Simulation summary

FeCo2NiB4 (Pm), -1.5% biaxial strain in the (100) plane by revPBE → density of electronic states g(E) within roughly 0.2 eV on either side of the Fermi level 0.297 states/eV per atom, degree of spin polarisation around EF -22.79 %, largest on-site spin moment 0.532 μ_B
CaAgGaSb2 (P3m1) by PBE → density of electronic states g(E) within roughly 0.2 eV on either side of the Fermi level 0.278 states/eV per atom
NbNiAl2 (I-4m2) by PBE → density of electronic states g(E) within roughly 0.2 eV on either side of the Fermi level 0.845 states/eV per atom, mean Fermi velocity ⟨vF⟩ 2.963 10⁵ m/s
rutile NbO2 by MS2 → density of electronic states g(E) within roughly 0.2 eV on either side of the Fermi level 0.472 states/eV per atom
Mn6CuAlC2 (P4/mmm) by PBEsol → density of electronic states g(E) within roughly 0.2 eV on either side of the Fermi level 0.745 states/eV per atom, degree of spin polarisation around EF -17.65 %, VRH shear modulus G 114.4 GPa, E_Hill 288.5 GPa, stiffness matrix element C11 442.5 GPa, stiffness matrix element C12 82.59 GPa
Pd3Au2InSn2 (Pmm2) by r2SCAN → density of electronic states g(E) within roughly 0.2 eV on either side of the Fermi level 0.322 states/eV per atom
half-Heusler IrMnSb, +2.25% biaxial strain in the (111) plane, other dimensions held by PBE → density of electronic states g(E) within roughly 0.2 eV on either side of the Fermi level 0.625 states/eV per atom, mean Fermi velocity ⟨vF⟩ 4.270 10⁵ m/s, degree of spin polarisation around EF 15.44 %, largest on-site spin moment 4.079 μ_B, elastic strain energy 15.79 meV per atom, mean in-plane stress (negative in compression) 5.463 GPa
HfCoNiSi2 (I-4m2) by PBEsol → density of electronic states g(E) within roughly 0.2 eV on either side of the Fermi level 0.692 states/eV per atom, degree of spin polarisation around EF 5.25 %, largest on-site spin moment 0.289 μ_B
Si3C (P21/m), on the lattice of Ge3C by r2SCAN → density of electronic states g(E) within roughly 0.2 eV on either side of the Fermi level 0.146 states/eV per atom
NbRu (P-6m2) by PBE → density of electronic states g(E) within roughly 0.2 eV on either side of the Fermi level 1.138 states/eV per atom, mean Fermi velocity ⟨vF⟩ 4.134 10⁵ m/s
ZrTiN2 (P-6m2) by r2SCAN+rVV10 → density of electronic states g(E) within roughly 0.2 eV on either side of the Fermi level 0.263 states/eV per atom
perovskite-type Sc3BIn by PBE → density of electronic states g(E) within roughly 0.2 eV on either side of the Fermi level 0.937 states/eV per atom